Calculated properties

Q: What does r²SCAN+rVV10 give for BaLaPt2Sb2 [P-3m1] (remark: metallic, and in good metals electrons carry most of the heat)?
A: The ratio of bulk modulus to shear modulus is 2.63, the P-wave velocity VP is 3.62 km/s, the transverse sound velocity is 1.82 km/s, the average sound velocity is 2.04 km/s, the Debye characteristic temperature is 202 K and the minimum phonon thermal conductivity is 0.44 W m⁻¹ K⁻¹.

Q: What does DFT (r2SCAN) give for Hf4PdPt3 [Pm]?
A: The Hf–Pt nearest-neighbor distance is 2.73 Å and the Hf–Pd nearest-neighbor distance is 2.76 Å.

Task: estimate the r²SCAN+U result for CoCr3P6Te2O24 [P1].
Answer: mean Bader basin volume V_Bader of Co 9.9 Å3, mean Bader basin volume V_Bader of Cr 7.7 Å3, mean Bader basin volume V_Bader of P 2.9 Å3, mean Bader basin volume V_Bader of Te 20.0 Å3 and mean Bader basin volume V_Bader of O 15.0 Å3

Q: What does DFT (r2SCAN) give for SrCuF6 [R-3m]?
A: The width of the hyperbolic frequency range is 0.13 eV and the average interband contribution to Im(ε) in the 800–2500 nm range is 0.68.

Task: estimate the DFT (r2SCAN) result for CrAsS [P213].
Answer: electron density-of-states effective mass 3.9 m_0, conduction-band effective DOS at 300 K 2e+20 per cm³, splitting between the lowest CB and the next like-spin CB 0.00 eV, separation between the spin-up and spin-down conduction band minima 0.24 eV, mh 0.55 m_0 and hole density-of-states effective mass 2.8 m_0

Q: What does r²SCAN+rVV10 give for TiP2Se6 [Fdd2]?
A: The principal component of the electric field gradient at the titanium site is -1.79 ×10²¹ V/m², the quadrupole asymmetry parameter for titanium is 0.09, the magnitude of the Ti quadrupole coupling constant is 10.7 MHz, the highest nuclear quadrupole resonance frequency of titanium is 2.29 MHz, the principal component of the electric field gradient at the phosphorus site is 0.48 ×10²¹ V/m² and the quadrupole asymmetry parameter for phosphorus is 0.30.

Task: estimate the DFT (r2SCAN) result for Y3GaS6 [Cmc21].
Answer: shear modulus μ 32.6 GPa, modulus of elasticity in tension 84.5 GPa, Poisson ratio 0.30, crystallographic density Dx 3.83 g cm⁻³, bulk modulus 68.9 GPa and universal anisotropy factor AU 0.46

Q: What does DFT (r2SCAN) give for MgCu4Zn3 [P4/mmm]?
A: The principal component of the electric field gradient at the magnesium site is -0.14 ×10²¹ V/m², the quadrupole asymmetry parameter for magnesium is 0.00, the magnitude of the Mg quadrupole coupling constant is 0.671 MHz, the highest nuclear quadrupole resonance frequency of magnesium is 0.201 MHz, the principal component of the electric field gradient at the copper site is 0.59 ×10²¹ V/m² and the quadrupole asymmetry parameter for copper is 0.80.

Task: estimate the r²SCAN+rVV10 result for C15H20BrNO3 [P21].
Answer: carbon 2p occupation number per atom 2.8, occupied C 2p band center relative to the valence band maximum -4.97 eV, hydrogen 1s occupation number per atom 0.7, occupied H 1s band center relative to the valence band maximum -5.10 eV, oxygen 2p occupation number per atom 4.5 and occupied O 2p band center relative to the valence band maximum -3.22 eV

Q: What does DFT (r2SCAN) give for Y3Mg3Ir2Ga [P-62m]?
A: The abs. cross section per particle volume (small sphere in water, 400–700 nm) is 14 μm²/μm³ and the abs. cross section per particle volume (small sphere in water, 700–1350 nm) is 5.4 μm²/μm³.

Q: What does DFT (r2SCAN) give for In2CrTeO8 [Cmmm]?
A: The ratio of bulk modulus to shear modulus is 2.28, the P-wave velocity VP is 6.88 km/s, the transverse sound velocity is 3.62 km/s, the average sound velocity is 4.05 km/s, the Debye characteristic temperature is 530 K and the minimum phonon thermal conductivity is 1.5 W m⁻¹ K⁻¹.

Q: What does DFT (r2SCAN) give for β-GaO(OH) [Pmn21]?
A: The ratio of bulk modulus to shear modulus is 1.52, the P-wave velocity VP is 7.30 km/s, the transverse sound velocity is 4.32 km/s, the average sound velocity is 4.79 km/s, the Debye characteristic temperature is 716 K and the minimum phonon thermal conductivity is 2.2 W m⁻¹ K⁻¹.